rev-vdW-DF2 gives the elementary step SiCl₃OCH₃* + * → SiCl₂OCH₃* + Cl* on NbSi₂(101̄2) with Si termination (remark: not checked against measurements) a ΔE_r (each adsorbed species calculated separately) of -1.42 eV.
transition-state theory on rev-vdW-DF2//r2SCAN+rVV10 predicts that the reaction [S]* + HfCp(OMe)3 → OMe* + [S]Hf(C5H5)(OMe)2 (HfCp(OMe)3 = (cyclopentadienyl)trimethoxohafnium) at a full inhibitor layer of butanethiol (bound by BuSH → C4H9* + S* + ½ H2; 2.7 per nm²) on bare W(110) surface (in-plane cell area 1.48 nm², pressure of the gas 10 Pa) (remark: not checked against measurements; no saddle was found; the products lie above the transition state; with estimated vibrations) has a lg(r_net / s⁻¹) per site, competing pathways excluded, T = 150 °C of -46.0, a lg(r_net / s⁻¹) per site, competing pathways excluded, T = 250 °C of -36.5 and a lg(r_net / s⁻¹) per site, competing pathways excluded, T = 350 °C of -30.2.
r2SCAN ΔSCF gives the C_N–V_O center in orthorhombic Si₂N₂O (space group Cmc2₁) (charge -1, atom: N with 3 Si at 1.70 to 1.75 Å, 2.8 Å from the defect) (remark: such values missed their lab check) a N 1s core-level binding energy shift from the defect-free crystal of -0.96 eV, an initial-state term of ΔE_B(N 1s) (defective minus perfect crystal) of -0.91 eV and a screening contribution to the N 1s binding-energy shift with respect to the pristine crystal of -0.05 eV.
dielectric-dependent range-separated hybrid r2SCAN gives silver atom replacing selenium in a free-standing 2H-WSe₂ monolayer a most stable charge state for E_F at midgap of 0.00 e, a highest stable charge state of 1 e and a smallest stable q (signed) of -1 e.
r2SCAN+rVV10 predicts that the reaction Ge2H5* → GeH* + GeH4(g) (elimination from an adsorbed fragment; the group's GeH3 leaves with one of its own H atoms) at two bonded surface atoms (Ge-Ge2H5 and Ge-H) on Si(110) surface with all other surface sites capped by H (1.25 nm² slab cell) (remark: not checked against measurements) has a ΔE to the non-interacting products (reaction energy) of 1.62 eV.
rev-vdW-DF2 predicts that a bilayer of WSSe (Se-W-S from the bottom) on WSe2 sliding from AbA BcB to AbA CaC stacking (stacking sequence read from the bottom up, capital letters denote anions, lattice-matched by strain) (remark: not checked against measurements; sensitive to the choice of valence shells) has an interlayer E_bind for AbA CaC stacking of 22.21 meV/Å², an energy barrier for sliding out of AbA CaC stacking of 15.49 meV per unit cell, an areal energy barrier for lateral sliding out of the AbA CaC stacking order of 1.678 meV/Å², a sliding barrier (out of AbA BcB stacking) of 15.24 meV per unit cell and a peak shear stress between the layers on leaving the AbA CaC registry of 450 MPa.
HSE06-D3//r2SCAN+rVV10 predicts that Hf(OiPr)4 adsorbed on amorphous SiO2 with 4.1 Si-CH3 per nm² (coverage 0.34 per nm², reacted: split into HfC9H21O3 (on O) and C3H7O (on Si), 1 Hf-O bond opened) (remark: not checked against measurements; one small patch, and a learned potential made the glass; counts from the monomer, though the vapour can be largely dimers; other products may be lower) has a reactive adsorption energy relative to the gas-phase molecule (negative = exothermic) of -1.52 eV.
DFT-r2SCAN predicts that near-interfacial V_O defect with one H atom added, a-HfO₂ on a-InGa₃Zn₂O₈ (0.1 Å into the a-HfO₂ from interface 2) (remark: one site in one model; the defect moves or rebonds away from this site; a lower structure may be missing; the passivant doesn't stay bonded at the defect; a nearby site is lower; a lower state of another sort isn't counted; not checked against measurements) has an energy released on binding a free H atom, with the Fermi level at the valence-band maximum of amorphous InGa₃Zn₂O₈ of 3.44 eV, an E_b(H) at E_F = midgap of a-InGa₃Zn₂O₈ (vs. free H atom, E_b > 0 means bound) of 2.58 eV and a dissociation energy for release of a free H atom, E_F = E_CBM of a-InGa₃Zn₂O₈ of 1.73 eV.
ωB97M-V//ωB97X-D3(BJ) predicts that gaseous MoCl2(NCMe)⁻ (anion of: (acetonitrile)dichloromolybdenum) (remark: a ground state's spin is unsure) has a ground-state 2S + 1 value of 4.
HSE06 on r2SCAN geometries predicts that a Zn atom (bonded to 4 O; 3.32 Å from the defect) at an O vacancy holding one H (charge -1; as H on metal; the missing O was bonded to 1 In, 1 Ga and 1 Zn; nearest metals Ga at 1.4 Å, In at 1.7 Å, Zn at 2.2 Å, Zn at 3.3 Å and In at 3.5 Å) in amorphous InGaZnO4 (remark: such values missed their lab check; a learned potential made the glass; metals trap two of the electrons, and in HSE06 such forms are almost never as stable as charge +1; the sign means little, as η is near 1) has a ⁶⁷Zn quadrupole coupling C_Q (eQV_zz/h) of -16.3 MHz.
PBE0-D3(BJ) gives gaseous Al(CH3CH(CH2)CH3)2(iPr-amd) (iPr-amd: N,N'-diisopropylacetamidinate) a μ_D of 3.75 D, a highest occupied molecular orbital energy of -6.25 eV, a computed HOMO-LUMO gap (E_LUMO − E_HOMO) of 5.82 eV, a vibrational energy at 0 K of 1280.1 kJ/mol and a standard entropy S° at 298 K of 709 J/(mol K).
CCSD(T)//ωB97X-D3(BJ) gives the gas-phase protolysis SiH2Cl2 + HCOOH → SiH2ClOCHO + HCl an enthalpy of reaction at 298 K of 1.0 kJ/mol.
PBE0-D3(BJ) gives gaseous IrHBr2 an energy of the BS singlet above the triplet of 20.5 kJ/mol.
PBEsol on HSE06 geometries gives the V_As–V_Ga center in zinc-blende GaAs (space group F4̄3m) (charge -1, spin 1/2, about Cs symmetry, nucleus: As with 4 Ga at 2.45 to 2.46 Å, 6.22 Å from the atom with the most spin) (remark: this charge is never the stable one; the isotropic part lacks core polarization; in a test radical the isotropic part was over 25% off the all-electron value) a ⁷⁵As isotropic hfcc of 35.5 MHz and an axial hyperfine interaction parameter b for ⁷⁵As (where A∥ = a + 2b) of 5.05 MHz.
rev-vdW-DF2 predicts that the reaction CHCHCHCHC(C)O* → CCHCHCHC(C)O* + H* on Ir(211) (remark: this method missed its lab check) has a transition-state energy relative to the adsorbed reactant of 0.78 eV.
r2SCAN+rVV10 predicts that the reaction Al(CH3)3(g) → Al(CH3)2* + CH3* (dissociative adsorption; Al(CH3)2 goes to the N atom and CH3 to the In atom) at two bonded surface atoms (bare In and bare N) on clean InN (101̄0) (1.61 nm² slab cell) (remark: not checked against measurements) has an adsorption energy of the reactant before it reacts (negative values mean binding) of -2.47 eV and a reaction energy with the separated reactants as the zero of energy, to the product of -2.93 eV.
RPBE on r2SCAN geometries gives Ru solute in hexagonal niobium nitride (NbN) (space group P6̄m2) (chemical-potential range limited by precipitation of the pure elements or by vacancies forming spontaneously, without other compounds as competing phases) (remark: the same calculation in r2SCAN missed its lab check; may not be converged with the cell's size; this route is in doubt) an equilibrium activation energy Q for diffusion via N vacancies in the Nb-rich limit, measured from its lowest-energy site of 6.69 eV and an equilibrium activation energy for diffusion by the N vacancy mechanism, relative to its most stable site (N-rich limit) of 12.41 eV.
r2SCAN-D4//ωB97X-D3(BJ) predicts that gaseous TiCp⁻ (triplet, anion of: (cyclopentadienyl)titanium) (remark: the singlet is spin-contaminated, so the true gap is probably about twice this; a ground state's spin is unsure; an electronic state is unsure) has an E_el(S = 0) − E_el(S = 1) of 0.31 eV.
transition-state theory on rev-vdW-DF2//r2SCAN+rVV10 gives butyl(dimethylamino)dimethylsilane adsorbed on bare Cu(111) surface (lateral cell area: 1.48 nm²) (remark: this method missed its lab check on desorption) an Arrhenius activation energy of molecular desorption at 250 °C of 0.90 eV, a lg(k_des/s⁻¹), molecular desorption, T = 150 °C of 8.6, a lg(k_des/s⁻¹), molecular desorption, T = 250 °C of 10.7, a lg(k_des/s⁻¹), molecular desorption, T = 350 °C of 12.0 and a lg(k_des/s⁻¹), molecular desorption, T = 450 °C of 13.0.
scalar-relativistic r2SCAN gives a free pair of neutral titanium and gold atoms (lowest-lying state found, measured from the free-atom dissociation limit) (remark: not checked against measurements; r2SCAN's free Ti atom has a configuration that isn't the lowest in CCSD(T)) an interaction energy ΔE_int at 1.6 Å of 8.662 eV, an interaction energy ΔE_int at 1.8 Å of 1.770 eV, an interaction energy ΔE_int at 2 Å of -1.311 eV and an interaction energy ΔE_int at 2.2 Å of -2.571 eV.
HSE06+rVV10 on r2SCAN+rVV10 geometries predicts that single Au atom on freestanding monolayer 1H-WSe₂ with a V_W defect (remark: not checked against measurements; from below, a trap on the path costs more to leave; leaving the opening costs more) has a through-sheet diffusion barrier from above, starting at the landing site of 0.02 eV and a through-layer migration barrier for an atom landing on the lower face, relative to its landing site of 0.02 eV.
RPBE//rev-vdW-DF2 predicts that a layer of Al adatoms on the Al-terminated (100) surface of RuAl (simulation cell of 1.07 nm² in the surface plane) (remark: not checked against measurements; at best metastable in rev-vdW-DF2) has an average formation energy per adsorbate at a coverage of 14.9 nm⁻², relative to bulk Al of 0.05 eV and an average formation energy per adsorbate at a coverage of 16.7 nm⁻², relative to bulk Al of 0.13 eV.
RPBE gives the (112) twin boundary of C54-type TiSi₂ (lattice parameters labelled so that a < b < c) (remark: not checked against measurements) a work of separation, W_sep of 2.68 J/m².
HSE06 on r2SCAN+rVV10 geometries predicts that antipolar orthorhombic (Pbca) HfO₂ doped with 3.12 cat.% Ca, charge-compensated by oxygen vacancies on 1.56% of the O sites (polar-phase (111) in-plane lattice, ε_∥ = 0%, this phase in its lowest-energy epitaxial orientation, single quasirandom Hf₃₁CaO₆₃ supercell) (remark: not checked against measurements) has a ΔE vs. polar Pca21 film of -12.6 meV per formula unit.
DFT-r2SCAN predicts that a regular O atom near the interface of amorphous Al2O3 on ZnO(11-20) (3.5 Å into the amorphous Al2O3 from interface 2, total charge +1, reaction: O-H → H on another O, sought towards the channel's middle) (remark: one path at one site in one model; the bonds that change differ from those named; not checked against measurements) has an energy barrier from the initial state to the transition state of 0.29 eV, an activation energy of the reverse reaction of 0.86 eV and a reaction energy of -0.57 eV.
LC-ωPBE-D3(BJ)/SMD//B3LYP-D4 with no outer waters gives the aqueous conversion of [VOF4(H2O)]⁻ (distorted octahedral, singlet) to [VOF4]⁻ (square pyramidal, singlet) (mass-balanced with liquid-phase water) (remark: not checked against measurements) a standard ΔG at 25 °C of -12.1 kJ/mol.
HSE06 on r2SCAN+rVV10 geometries predicts that a free-standing (101) film of 8 cation layers cut from polar orthorhombic (Pca21) HfO2 (polar axis c, at +1.5% biaxial strain, bare) (remark: not checked against measurements; it may have no barrier to the lower form; only metastable; the k-mesh can miss a band edge) has a bulk-referenced electron affinity (positive polarization face) of 0.33 eV and an electron affinity of the P− face measured from the bulk E_C of 2.56 eV.
ωB97M-V/SMD//B3LYP-D4 with 12 explicit outer waters gives aqueous [Cu(OH)3(H2O)]⁻ (square planar, doublet) a total outer-water charge (IAO) of -0.46 e.
rev-vdW-DF2 gives the reaction COH* → CO* + H* on Si-terminated Mo5Si3(110) (remark: not checked against measurements) a ΔE_r (each adsorbed species calculated separately) of -0.81 eV.
PBE0-D3(BJ)//ωB97X-D3(BJ) predicts that the gas-phase dissociative ionization e⁻ + Rh(NMe2)2 → Rh(NMe2) + NMe2⁺ + 2 e⁻ (remark: not checked against measurements; a ground state's spin is unsure; the ion is taken intact, though it has a lower isomer) has a 0 K thermochemical threshold energy of 11.29 eV.
ωB97M-V//r2SCAN+rVV10 gives the reaction O-H* + SiH2(NEt2)2 → O-SiH2(NEt2)* + HNEt2 (first ligand exchange) on Ge(100)-(2×1):OH,H with one OH and one H per dimer and the OH groups aligned along one side of the row (1.28 nm² slab cell) (remark: not checked against measurements) an adsorption energy of the reactant before it reacts (negative values mean binding) of -0.90 eV, an overall reaction energy, from separated reactants to separated products of -0.96 eV, a reaction energy at the most stable site found, from separated reactants to separated products of -1.04 eV, an energy of the adsorbed products relative to the separated reactants, before desorption of -1.42 eV and a desorption energy E_des (gaseous product) of 0.46 eV.
HSE06 on r2SCAN geometries predicts that an O atom (bonded to 1 Ga and 2 Zn; to 1 In, 1 Ga and 2 Zn without the defect; 2.44 Å from the defect) at an O vacancy (charge +2; the missing O was bonded to 4 Zn; nearest metals Zn at 2.0 Å, Zn at 2.1 Å, Zn at 2.2 Å, Zn at 2.8 Å and Zn at 3.3 Å) in amorphous In-Ga-Zn-O (In:Ga:Zn = 1:1:4) (remark: such values missed their lab check; a learned potential made the glass) has a ¹⁷O quadrupolar coupling constant C_Q of 4.11 MHz.